Computed values

Q: What does r2SCAN+rVV10 with HSE06 band edges give for P63mc CdSe(11-20) on Fm-3m PbTe(100)?
A: The valence-band offset (CdSe minus PbTe) is -1.02 eV and the conduction-band offset (CdSe minus PbTe) is 0.0517 eV.

Task: estimate the r2SCAN+rVV10 result for the I4/mmm TiAl3(101)/R3m Sb2TeSe2(0001) interface (remark: this method failed a lab check: work of separation).
Answer: work of separation 1.63 J/m²

Task: estimate the r2SCAN+rVV10 with HSE06 band edges result for a C2/m TaAs2(100) contact on Pnma GeSe(100) (remark: this method failed a lab check: a barrier's change between two metals on one substrate).
Answer: Ec − EF at the interface 0.542 eV and EF − Ev at the interface 0.790 eV

Q: What does r²SCAN give for orthorhombic IrCrO4 in Cmmm, no. 65?
A: The crystal density is 8.42 g/cc, the energy relative to competing phases is 2 meV/atom, the cohesive energy is 5.24 eV per atom and the total density of states (TDOS) at EF is 0.28 per eV per atom.

Task: estimate the r2SCAN+rVV10 result for the F-43m GaAs(111)B/I4/mmm Ba2ZnN2(101) interface, lattice match 4.
Answer: work of separation 1.62 J/m², smallest cross-interface atomic separation 1.86 Å and interfacial dipole 3.79 eV

Task: estimate the r2SCAN+rVV10 result for the R-3m As(0001)/Im-3m Na(111) interface.
Answer: work of separation 0.745 J/m², smallest cross-interface atomic separation 2.97 Å and contact potential Vc 2.01 eV

Task: estimate the r2SCAN+rVV10 with HSE06 band edges result for a Fm-3m Cu(111) contact on P-3m1 Pr2O2Se(0001) (remark: this method failed a lab check: a barrier's change between two metals on one substrate; 4f levels left out).
Answer: Ec − EF at the interface 1.22 eV and EF − Ev at the interface 1.78 eV

Q: What does r2SCAN+rVV10 give for WTe2 on Mo0.75W0.25Te2?
A: The binding energy Eb is 17.2 meV Å⁻², the interlayer distance d is 3.90 Å and the interfacial dipole is -0.0302 eV.

Task: estimate the r2SCAN+rVV10 with HSE06 band edges result for P4_2/mnm RuIn3(101) deposited on P-4m2 AlInAs2(100) [zincblende (110)].
Answer: valence-band offset (RuIn3 minus AlInAs2) 0.598 eV and conduction-band offset (RuIn3 minus AlInAs2) -0.241 eV

Task: estimate the r2SCAN with HSE06 band edges result for NbPd/a-ZrO2 (remark: a learned potential made the glass; doubtful).
Answer: EF − Ev at the interface 3.84 eV

Task: estimate the r2SCAN+rVV10 with HSE06 band edges result for a Fm-3m Pb(110) contact on Fd-3m La2Zr2O7(110) (remark: this method failed a lab check: a barrier's change between two metals on one substrate).
Answer: Ec − EF at the interface 1.71 eV and EF − Ev at the interface 3.84 eV

Task: estimate the HSE06+SOC result for the Mg0.875Hg0.125S–Mg0.875Cd0.125S heterointerface, coherently strained to (001)-oriented MgS.
Answer: conduction-band offset (Mg0.875Cd0.125S minus Mg0.875Hg0.125S) 0.427 eV, valence-band offset (Mg0.875Hg0.125S minus Mg0.875Cd0.125S) 0.208 eV, calculated band gap Eg of Mg0.875Hg0.125S 3.41 eV and calculated band gap Eg of Mg0.875Cd0.125S 4.05 eV

Task: estimate the r2SCAN+rVV10 result for bilayer VSe2Br2 (remark: this method failed a lab check: work of separation).
Answer: work of separation 0.232 J/m²

Q: What does r2SCAN+rVV10 give for the F-43m BeSe(110)/P6_3mc AlN(10-10) interface, lattice match 2?
A: The work of separation is 1.98 J/m², the smallest cross-interface atomic separation is 1.64 Å and the interfacial dipole is 1.04 eV.

Task: estimate the r2SCAN+rVV10 result for F-43m GaP(100) on P42/nmc ZrO2(100).
Answer: work of separation 1.44 J/m², smallest cross-interface atomic separation 1.89 Å and interfacial dipole 1.49 eV

Q: What does r2SCAN+rVV10 with HSE06 band edges give for a Fm-3m VN(100) contact on Cmc2_1 Mg2PN3(100) (remark: this method failed a lab check: a barrier's change between two metals on one substrate)?
A: The Ec − EF at the interface is 3.18 eV and the EF − Ev at the interface is 1.97 eV.

Q: What does r²SCAN give for orthorhombic Ni3Y2Si5 in Ibam, no. 72?
A: The total magnetic moment per atom is 0.00 μ_B/atom.

Task: estimate the r2SCAN+rVV10 result for the P6_3/mmc MnSb(10-10)/R-3 Mo3Te4(01-12) interface.
Answer: work of separation 0.772 J/m², smallest cross-interface atomic separation 2.65 Å and contact potential Vc -0.577 eV

Q: What does r2SCAN+rVV10 with HSE06 band edges give for Fm-3m Rb2S(111) deposited on F-43m BeS(110)?
A: The valence-band offset (Rb2S minus BeS) is 1.71 eV and the conduction-band offset (Rb2S minus BeS) is 0.591 eV.

Q: What does r²SCAN give for monoclinic Zr2Y3N4 in C2/m, no. 12?
A: The area of the smallest interface cell matching the ZnO(0001) substrate to within 2% is 163 Å² and the ε_misfit on ZnO(0001) (best simple lattice match) is 12.0 %.

Q: What does r2SCAN+rVV10 with HSE06 band edges give for La2SiO5(100) covered by Pt(111)?
A: The Ec − EF at the interface is 3.55 eV.

Task: estimate the r2SCAN+rVV10 result for Pna21 LiB3O5(210) on P63mc ZnO(11-20).
Answer: work of separation 1.06 J/m², smallest cross-interface atomic separation 1.40 Å and interfacial dipole 0.431 eV

Q: What does r2SCAN+rVV10 with HSE06 band edges give for C2/m HgCdO2(100) deposited on F-43m ScPtSb(110)?
A: The valence-band offset (HgCdO2 minus ScPtSb) is -2.01 eV and the conduction-band offset (HgCdO2 minus ScPtSb) is -0.941 eV.

Task: estimate the r2SCAN+rVV10 result for the Pm-3m LaPd3(100)/Cmcm SnSe(010) interface (remark: this method failed a lab check: work of separation).
Answer: work of separation 1.70 J/m²

Task: estimate the r2SCAN+rVV10 result for the P-31m Ta2N(11-2-1)/P4_2/mnm TaO2(110) interface.
Answer: work of separation 2.50 J/m², smallest cross-interface atomic separation 1.97 Å and contact potential Vc -0.00567 eV

Task: estimate the r2SCAN+rVV10 result for Cmcm InBr(010) on I4/mmm Ba3In2O6(001).
Answer: work of separation 0.570 J/m², smallest cross-interface atomic separation 2.20 Å and interfacial dipole 1.41 eV

Q: What does r2SCAN+rVV10 with HSE06 band edges give for Fdd2 Ag2O3(010) deposited on R-3m CdCN2(01-12)?
A: The valence-band offset (Ag2O3 minus CdCN2) is -1.14 eV and the conduction-band offset (Ag2O3 minus CdCN2) is -3.04 eV.

Task: estimate the r2SCAN+rVV10 with HSE06 band edges result for Zr-terminated SrZrO3(101) covered by W(110).
Answer: Ec − EF at the interface 1.59 eV

Q: What does r2SCAN+rVV10 with HSE06 band edges give for an I4_1/amd Mo2N(101) contact on Cm ScAl3N4(010) [wurtzite (11-20)] (remark: this method failed a lab check: a barrier's change between two metals on one substrate)?
A: The Ec − EF at the interface is 2.14 eV and the EF − Ev at the interface is 2.90 eV.

Q: What does r2SCAN+rVV10 give for the F-43m AlP(111)A/Pmn2_1 Ag3PSe4(010) interface?
A: The work of separation is 1.11 J/m², the smallest cross-interface atomic separation is 2.40 Å and the interfacial dipole is -0.403 eV.

Task: estimate the r2SCAN+rVV10 with HSE06 band edges result for P63/mcm Y5Ge3(10-10) on P-3m1 BaMg2P2(10-11) (remark: this method failed a lab check: a barrier's change between two metals on one substrate).
Answer: Ec − EF at the interface 0.0561 eV and EF − Ev at the interface 1.70 eV

Task: estimate the r2SCAN+rVV10 result for the Pmc2_1 AlInN2(010) [wurtzite (10-10)]/C2/m Ga2O3(100) interface.
Answer: work of separation 1.58 J/m², smallest cross-interface atomic separation 1.97 Å and interfacial dipole -0.264 eV